First-principles data

compound; symmetry; method; result
Ba2CdTe2F2; P-4m2; r2SCAN+rVV10; "hole effective mass in the ab plane 0.66 mₑ; effective hole mass along the crystallographic c axis 47 mₑ"
Rb2BiCo3F12; C2/m; r2SCAN+U; b-axis hole effective mass 4.0 mₑ
BaTm2S4; Pnma; r2SCAN+rVV10; "hole effective mass along [100] 0.46 mₑ; effective hole mass along the crystallographic c axis 1.7 mₑ; b-axis hole effective mass 2.3 mₑ"
C14H14CdN4S2; P2_1/c; r2SCAN+rVV10; "hole mass along an axis tilted 18° from [101] 12 mₑ; hole mass along an axis tilted 4° from [10−1] 24 mₑ; b-axis hole effective mass 25 mₑ"
Cs3(BF4)F2; Cmc2_1; r2SCAN; effective hole mass along the crystallographic c axis 6.7 mₑ
BaSbS2F; P-1; r2SCAN+rVV10; "effective mass of holes at 9° to the a-axis 2.7 mₑ; hole mass mh at 9° off the b-axis 3.8 mₑ; mh* (⊥ ab plane) 26 mₑ"
CsSnSbF6; P3; r2SCAN; "hole effective mass in the ab plane 4.3 mₑ; effective hole mass along the crystallographic c axis 2.4 mₑ"
Cs3NaCr2Cl9; P-3m1; r2SCAN+U+rVV10; "hole effective mass in the ab plane 2.3 mₑ; effective hole mass along the crystallographic c axis 2.4 mₑ"
C19H10BrCl3O; P-1; r2SCAN+rVV10; "hole mass along an axis tilted 14° from [110] 2.1 mₑ; hole mass 22° off the bc-plane normal 3.6 mₑ"
BaCuO2Cl; Cmcm; r2SCAN; "effective hole mass along the crystallographic c axis 1.2 mₑ; hole effective mass along [100] 3.4 mₑ; b-axis hole effective mass 14 mₑ"
Zr3Sn2S8; C2/m; r2SCAN+rVV10; "hole effective mass at 3° from the c* axis 0.32 mₑ; effective mass of holes at 3° to the a-axis 0.55 mₑ; b-axis hole effective mass 2.0 mₑ"
Ca4Si3O9(OH)2; Ama2; r2SCAN; "b-axis hole effective mass 35 mₑ; effective hole mass along the crystallographic c axis 39 mₑ"
Sn3(P2O7)2; P2_1/c; r2SCAN; "hole mass along an axis tilted 6° from [10−1] 5.1 mₑ; b-axis hole effective mass 7.0 mₑ; hole mass along an axis tilted 4° from [101] 13 mₑ"
SrYb2SbBr3; P4/mmm; r2SCAN+rVV10; "hole effective mass in the ab plane 3.8 mₑ; effective hole mass along the crystallographic c axis 16 mₑ"
Tl3PrDy2Te6; C2/m; r2SCAN+rVV10; "mh* (⊥ ab plane) 0.17 mₑ; b-axis hole effective mass 0.26 mₑ; hole effective mass along [100] 0.26 mₑ"
C12H8N2O4S; C2/c; r2SCAN+rVV10; "hole mass along an axis tilted 8° from [101] 1.3 mₑ; b-axis hole effective mass 3.4 mₑ; hole mass along an axis tilted 18° from [10−1] 6.8 mₑ"
CaMn2(P2O7)2; P1; r2SCAN+U; "hole mass along an axis tilted 23° from [101] 2.8 mₑ; hole mass along an axis tilted 11° from [10−1] 5.2 mₑ; effective hole mass at 5 degrees from the direction perpendicular to the a–c plane 21 mₑ"
LaPaSe4; P4/mmm; r2SCAN+rVV10; "hole effective mass in the ab plane 0.32 mₑ; effective hole mass along the crystallographic c axis 1.5 mₑ"
C10H8O6Pb; C2/c; r2SCAN+rVV10; "hole mass along an axis tilted 7° from [101] 4.6 mₑ; hole mass along an axis tilted 6° from [10−1] 7.4 mₑ; b-axis hole effective mass 30 mₑ"
C14H26N4O10; P-1; r2SCAN+rVV10; hole mass 8° off the c-axis 42 mₑ
Ba3Y2F12; P4/mbm; r2SCAN; "hole effective mass in the ab plane 13 mₑ; effective hole mass along the crystallographic c axis 26 mₑ"
Dy3CuSiS7; P6_3; r2SCAN; "hole effective mass in the ab plane 1.1 mₑ; effective hole mass along the crystallographic c axis 4.2 mₑ"
MgThN2; Pnma; r2SCAN; "hole effective mass along [100] 0.55 mₑ; b-axis hole effective mass 2.6 mₑ; effective hole mass along the crystallographic c axis 3.4 mₑ"
Fe2OsBr8; C2/m; r2SCAN+U+rVV10; "mh* (⊥ ab plane) 2.8 mₑ; b-axis hole effective mass 2.8 mₑ; hole effective mass along [100] 15 mₑ"